crystal, space group, theory, mean atomic volume [Å³/atom]
NiTb2Sb4, "P-4m2, tetragonal", DFT (r2SCAN), 25.0
Ra2LaReO6, Fm-3m, hybrid DFT (HSE06), 16.3
Al5CrO12H6, "Cm, monoclinic", r²SCAN+U, 8.2
Al5Fe4Nb, "Cmmm, orthorhombic", DFT (r2SCAN), 12.5